Simulation summary

Task: estimate the DD-PBE0 on HSE06 geometries result for a substitutional O impurity at the N site next to a substitutional Si impurity at the B site in zinc blende boron nitride (charge +1, spin 1/2, about Cs symmetry, nucleus: B with 4 N at 1.56 to 1.58 Å, 2.44 Å from the atom with the most spin) (remark: this charge is never the stable one).
Answer: ¹¹B Fermi contact term A<sub>iso</sub> 4.92 MHz, axial part b of the boron-11 hyperfine tensor (where A∥ = a + 2b) 0.52 MHz, C<sub>Q</sub>(¹¹B) 0.23 MHz and site spin magnetisation (Voronoi-cell integration) 0.005 electrons

Q: What does PBE0-D3(BJ)/SMD//B3LYP-D4 give for the aqueous cleavage of the Si-O bond of Si(CF<sub>3</sub>)(OH)<sub>2</sub>-OSiH<sub>3</sub> (a cluster model of a low-k film or a silane's monolayer) by water (in neat water with 3 additional explicit waters, associative route) (remark: this method missed its lab check; the change with temperature is unreliable)?
A: The common logarithm of the transition-state theory (TST) rate per bond per second in pure water at 80 °C is 4.6 and the common logarithm of the transition-state theory (TST) rate per bond per second in pure water at 160 °C is 4.5.

Q: What does LAK on r²SCAN geometries give for InGaZnO4 (R3m) with P on 11.1% of the Ga sites (1.4×10²¹ cm⁻³) (crystal with Ga and Zn in separate layers, periodic array of neutral dopants, at the undoped r2SCAN lattice, site symmetry m, no spin-orbit coupling) (remark: not checked against measurements; another form is close in energy, and other methods may prefer it)?
A: The Fermi energy above the conduction band edge for jellium doping of the pure host to the same electron density is 1.855 eV.

Task: estimate the r²SCAN result for vacancy-assisted Ca migration in Ag (silver) (Fm-3m, #225) (Ag-site substitutional–vacancy pair, vacancy also on the Ag site).
Answer: net atomic charge of Ca from Bader analysis, lowest-energy state 1.38 e, magnetic moment of the calcium atom in the minimum-energy configuration 0 μ_B, defect relaxation volume in the ground state 4.7 Å3 and minimum Ca-Ag distance in the ground state 2.91 Å

Q: What does rev-vdW-DF2 give for the band of the bend of CH bonded to two C and Pt (mixed with the C-C stretch of CH bonded to two C and Pt; the 2nd highest in wavenumber of 4 such; one mode per cell) at the reacting site after the step Pt(MeCp)Me3 → C9H15Pt* + H* (Pt(MeCp)Me3 dissociates at a C-H bond of the ring's methyl) on pristine Ir(111) slab (lateral cell size 1.0 nm²) (remark: not checked against measurements; the product may have lower forms)?
A: The surface-normal component of the infrared intensity per cell is 0.2 km/mol.

Task: estimate the ωB97M-V/C-PCM//B3LYP-D4 result for wet-chemical Si-H bond oxidation by aqueous H<sub>2</sub>O<sub>2</sub> in a Si(SiH<sub>3</sub>)<sub>3</sub>-H cluster representing silicon (1 M etchant, +2 explicit H2O, multi-step oxidation) (remark: this method missed its lab check; the change with temperature is unreliable).
Answer: log10 of the per-bond transition state theory rate in s⁻¹ at 80 °C in 1 M etchant -9.9

Task: estimate the r²SCAN+rVV10 result for a wurtzite ZnO(0001) capacitor with short-circuited Mo(110) electrodes (8-cation-layer film, bcc Mo coherently strained to the film, monodomain) (remark: not checked against measurements).
Answer: lower principal misfit strain in the electrode fitted to the film (+ tensile, − compressive) 2.8 % and upper principal value of the electrode's lattice-mismatch strain when fitted to the film (positive if stretched) 4.9 %

Q: What does RPBE//rev-vdW-DF2 give for the reaction Ru(dmpd)2* → Ru(CH3C(CH)CHC(CH2)CH3)(dmpd)* + H* on Ru(10-15) precovered with 11.8 H per nm² (1.69 nm² cell, dmpd: 2,4-dimethylpentadienyl) (remark: it binds differently on the clean surface)?
A: The transition-state energy relative to that on the clean surface, both referenced to the gas phase is 2.54 eV.

Task: estimate the r²SCAN+rVV10//rev-vdW-DF2 result for Cl elimination from adsorbed RhCl(CO)<sub>2</sub> to adsorbed Rh(CO)<sub>2</sub> on Si-terminated RhSi(011) (MnP-type, lattice axes b < a < c) carrying 12.6 H/nm² (simulation cell of 1.58 nm² in the surface plane) (remark: the same calculation in rev-vdW-DF2 missed its lab check on clean surfaces' barriers; the layer rearranges into a higher form than its reference, and a lower one may exist; it may split as it lands).
Answer: forward barrier E<sub>a</sub>,fwd, referenced to the adsorbed reactant 0.53 eV

Q: What does HSE06 give for a La vacancy in rhombohedral lanthanum aluminate (R-3c, #167) (spin state with total moment 3 μB for defect charge 0 and 2 μB for defect charge -1) (remark: the spin is unsure)?
A: The acceptor ionization energy (-1/0) is 0.55 eV and the (-1/0) acceptor level below the conduction band is 4.91 eV.

Task: estimate the HSE06 ΔSCF on r²SCAN geometries result for an In atom (with a share of the trapped electrons; neighbours O at 2.15, 2.17 and 2.31 Å; nearest metal In at 2.99 Å; 1.66 Å from the defect) at an O vacancy with one H 2.5 Å away (charge -1; as H on metal; the missing O was bonded to 3 In; the metals nearest to the vacant site are In at 1.7 Å, In at 2.0 Å, In at 2.5 Å, In at 3.3 Å and In at 4.0 Å) in glassy In<sub>2</sub>O<sub>3</sub> (remark: not checked against measurements; a learned potential made the glass; it may ionize in a larger cell; metals trap two of the electrons, and in HSE06 such forms are almost never as stable as charge +1; without the cell's charged background, about 0.2 eV higher per unit of positive charge).
Answer: indium 3d core-level binding energy minus its mean value in the film without defects -0.36 eV

Task: estimate the PBEsol result for polar o-HfO<sub>2</sub> with 3.12% of the cations replaced by Sr and 1.56% of the O sites left vacant as compensation ((001) film with ε<sub>xx</sub> = ε<sub>yy</sub> = +2% in the film plane, one Hf<sub>31</sub>SrO<sub>63</sub> SQS supercell, homogeneous reversal via space group Pbcm, O atoms traversing the cation planes) (remark: not checked against measurements).
Answer: polarization switching barrier 165.8 meV per formula unit, E<sub>reversed</sub> − E<sub>initial</sub> (dopants fixed in place) -0.1 meV per formula unit and c-axis spontaneous polarization, half the polarization change on switching 68.6 μC/cm2

Task: estimate the optB88-vdW on rev-vdW-DF2 geometries result for an ordered monolayer of the carboxylic acid C13H23F3O2 (R-COOH → RCOO* + ½ H2, R = 12,12,12-trifluorododecyl) on pristine (111) facet of Au (1-molecule cell, 4.58 molecules/nm²) (remark: not checked against measurements; noisy by about 0.05 eV; without the herringbone reconstruction).
Answer: φ (uncoated substrate) 5.46 eV

Task: estimate the HISS result for a Si vacancy with added 4 H near the interface of HfO2/SiO2 on Si0.75Ge0.25(001) strained to Si (depth 3.1 Å in Si<sub>0.75</sub>Ge<sub>0.25</sub> from interface 1, upper Si<sub>0.75</sub>Ge<sub>0.25</sub>(001)/SiO<sub>2</sub> interface) (remark: one site in one model; shallow levels aren't counted).
Answer: stable charge state for E<sub>F</sub> from E<sub>V</sub> to E<sub>C</sub> in Si<sub>0.75</sub>Ge<sub>0.25</sub> 0.00 e

Task: estimate the PBEsol result for an Au-vacancy complex in α-cobalt (in the lowest-energy configuration along its migration path).
Answer: on-site magnetic moment of the solute 0.1 μ_B and defect-induced change in total magnetic moment -2.8 μ_B

Task: estimate the HSE06 result for a substitutional Cr impurity at the Cd site in Mg<sub>3</sub>CdTe<sub>4</sub> (P-43m, #215) (ordered alloy) (remark: this method missed its lab check on levels).
Answer: zero-phonon transition energy for hole capture by the q = -1 defect 1.88 eV, relaxation energy for hole capture in charge state -1 0.24 eV, average phonon energy for hole capture in charge state -1 26 meV, lower bound to the Huang-Rhys S factor for hole capture at a centre in charge state -1 9.0, classical barrier height E<sub>b</sub> for nonradiative h⁺ capture at q = -1 2.86 eV and E<sub>em</sub> (radiative h⁺ capture, initial charge -1) 1.64 eV

Q: What does HSE06 give for a substitutional Be impurity at the Si site in beta-silicon carbide (3C polytype, charge 0, spin 1, about C2v symmetry, nucleus: C with 1 Be at 1.79 Å and 3 Si at 1.86 to 1.87 Å, 3.16 Å from the atom with the most spin, mean of 2 alike)?
A: The ¹³C Fermi contact term a is 11.1 MHz, the dipolar ¹³C hyperfine coupling constant T (A∥ = a<sub>iso</sub> + 2T) is 5.18 MHz, the site spin magnetisation (Voronoi-cell integration) is 0.125 electrons, the atomic s spin population ρ<sub>s</sub> (PAW sphere) is 0.005 electrons and the p contribution to the site's PAW-sphere spin magnetisation is 0.074 electrons.

Task: estimate the optB88-vdW on rev-vdW-DF2 geometries result for an ordered monolayer of the thiol C4H10S (R-SH → RS* + ½ H2, R = butyl) on clean TiC(100) surface (2-molecule cell, 4.29 molecules/nm²) (remark: not checked against measurements; noisy by about 0.05 eV).
Answer: φ (uncoated substrate) 4.70 eV

Q: What does r²SCAN+rVV10 give for a bilayer of α-In2Se3-type Al2Te3 (fourfold side down) in AbBcA CbBaC stacking (sites lettered from the bottom, anions in capitals) (remark: not checked against measurements; rough, as the gap is nearly or fully closed)?
A: The valence band maximum at 0.26 of the way from Γ to M relative to the upper vacuum level is -5.854 eV, the fraction of the VBM state localized on layer 1 from the bottom is 0.00 %, the fraction of the VBM state localized on layer 2 from the bottom is 100 %, the CB edge position (M point) vs. top vacuum level is -5.810 eV, the CBM weight on layer 1 from the bottom is 98 % and the CBM weight on layer 2 from the bottom is 2 %.

Task: estimate the r²SCAN+rVV10 result for the band of the C-C stretch of CH bonded to two C and Hf (the lower in wavenumber of 2 such; one mode per cell) at the reacting site after the step N-H* + HfCp(NMe2)3 → N-Hf(C5H5)(NMe2)2* + HNMe2 on β-Si<sub>3</sub>N<sub>4</sub>(0001) (NH<sub>2</sub>: 6.0 nm⁻², NH: 6.0 nm⁻²) (lateral cell size 1.5 nm²) (remark: the product may have lower forms).
Answer: mean length of the bonds involved in the stretch 1.415 Å and axial component of the bond's Cartesian interatomic force constant 29.2 eV/Å²

Q: What does RPBE//rev-vdW-DF2 give for H elimination from adsorbed cyclo[C(CH<sub>3</sub>)CHCCHCH] to cyclo[C(CH<sub>2</sub>)CHCCHCH]* and H* on the D0₂₃-ZrAl<sub>3</sub>(110) surface terminated by Al (remark: not checked against measurements)?
A: The ΔE<sub>r</sub> (each adsorbed species calculated separately) is 0.70 eV.

Q: What does HSE06 ΔSCF give for an O atom (bonded to 2 Ge at 1.75 to 1.87 Å with an angle of 106°; 2.2 Å from the defect's centre; 2.0 Å into the amorphous GeO2 from the interface) at interstitial H (charge -1; 0.1 Å into the amorphous GeO2 from the interface) in a stack of GeO<sub>2</sub>/Ge(001) interface (remark: atoms' shifts narrowly missed their lab check; one small model of the interface; includes a wider rearrangement of the stack; atoms move off their sites)?
A: The XPS binding-energy shift of O 1s from the same atom's defect-free value is -1.07 eV.

Q: What does r²SCAN give for a Ga atom (bonded to 5 O; 2.72 Å from the defect) at interstitial H (charge -1; as a hydroxyl; nearest metals Ga at 2.3 Å, Ga at 2.6 Å, In at 2.6 Å, Ga at 2.7 Å and In at 2.7 Å) in indium gallium oxide (amorphous, 1 In per 1 Ga) (remark: not checked against measurements; a learned potential made the glass; metals trap two of the electrons, and in HSE06 such forms are almost never as stable as charge +1; includes a lasting rearrangement of the glass; without the cell's charged background, about 0.2 eV higher per unit of positive charge; with the core hole its sign may differ)?
A: The initial-state contribution to the Ga 1s binding energy shift from the average over Ga atoms in the defect-free film is 0.17 eV and the Ga 1s BE shift (initial state only, same atom, defective minus pristine) is 0.19 eV.

Task: estimate the DD-PBE0 on r²SCAN geometries result for an interstitial Ge atom in hydrogenated amorphous carbon (a-C:H) containing 36 at.% H (averaged over cells with only the lowest-energy site of each counted) (remark: not checked against measurements; the glass is a bond-switching model; charge or spin leaves the guest in some cells).
Answer: (0/+1) donor level above the valence band 0.38 eV